r2SCAN+rVV10 run on RhCu2Al2 (space group R3m, no. 160), Si_Al center (next to 6 Al, 3 Cu and 3 Rh), dopant: Si, 25% finished: N(E) within ~0.4 eV of EF = 0.430 states/eV per atom
LDA (VWN) run on TaWS3Te (space group P3m1, no. 156) finished: N(E) within ~0.4 eV of EF = 0.391 states/eV per atom
DFT-PBE run on HfTaNbC3 (space group P3m1, no. 156), neutral C_i center, supercell of 24 atoms finished: N(E) within ~0.4 eV of EF = 0.275 states/eV per atom
r2SCAN+SOC run on Mo (space group Im-3m, no. 229), neutral V_Mo center, supercell of 32 atoms finished: N(E) within ~0.4 eV of EF = 0.584 states/eV per atom
AM05 run on CsAgF3 (space group I4/mcm) finished: N(E) within ~0.4 eV of EF = 0.253 states/eV per atom
DFT-PBEsol run on InMnO3 (space group P63/mmc, no. 194), neutral V_O center (4-fold site), supercell of 30 atoms (remark: not the ground state) finished: N(E) within ~0.4 eV of EF = 0.190 states/eV per atom, spin polarization around the Fermi energy = 13.59 %, total spin magnetic moment of the cell = 22.79 μ_B, maximum local spin moment = 3.760 μ_B
DFT-PBEsol run on PtCdInZn (space group P4mm, no. 99) finished: N(E) within ~0.4 eV of EF = 0.260 states/eV per atom, ΔH_mix relative to PtCd2Zn (P4/mmm) and PtIn2Zn (P4/mmm) = -54.83 meV atom⁻¹
RPBE run on AgAu7 (space group Fm-3m), neutral Au vacancy (next to 12 Au), 32-atom cell (remark: doubtful) finished: N(E) within ~0.4 eV of EF = 0.279 states/eV per atom
DFT-PBE run on Sn3Ge3Si2 (space group P3m1), neutral Si interstitial, 32-atom cell finished: N(E) within ~0.4 eV of EF = 0.208 states/eV per atom
DFT-PBEsol run on HfZr3CN3 (space group R3m, no. 160), neutral Hf_Zr center (site 3 of 3), supercell of 32 atoms finished: N(E) within ~0.4 eV of EF = 0.264 states/eV per atom
revPBE run on PtNiGe (space group I-4m2) finished: N(E) within ~0.4 eV of EF = 0.380 states/eV per atom
DFT-r2SCAN run on Zr6CN5 (space group P2/m, no. 10), O_N center (site 3 of 3), sublattice concentration 1/10 finished: N(E) within ~0.4 eV of EF = 0.300 states/eV per atom